[LDA] Ir3Zn (Imm2), (100) surface, 5.4 Å film: density of states within about 0.2 eV of the Fermi level = 1.165 states/eV per atom
[r2SCAN] monoclinic CaIn₂SnTe₄ (P2/m, no. 10), neutral interstitial Ca, relative to the pure elements, supercell of 32 atoms: defect formation energy = -1.46 eV
[r²SCAN+D3(BJ)-ATM] trigonal NbWMoS₆ (P3m1, no. 156), Ta at the Nb position, 1 out of 4 (remark: doubtful: it includes the strain energy of another functional's geometry): substitution energy = -0.05 eV
[r2SCAN] Pt2Cu5Zn (Pbam): density of states within about 0.4 eV of the Fermi level = 0.233 states/eV per atom
[HISS+SOC] monoclinic RbNaZnS₂(001) slab (C2/c, no. 15), film 10.6 angstroms in thickness: ionization potential = 5.40 eV
[PBEsol] cubic NbIr₇ (Fm3̄m, no. 225), neutral vacancy on the Nb sublattice, 32-atom supercell, Nb-rich conditions (remark: doubtful): defect formation energy = 3.17 eV
[vdW-DF3-opt1] tetragonal Hg₂Zn₃S₄Se(100) slab (I4̄m2, no. 119), film 7.9 angstroms in thickness: theoretical band gap = 1.12 eV
[LDA] monoclinic Sn₂Ge₂SSe₇ (Pm, no. 6), Al at the Ge position (next to 2 S and 4 Se), 1 out of 4 (remark: doubtful: it includes the strain energy of another functional's geometry): substitution energy = -1.57 eV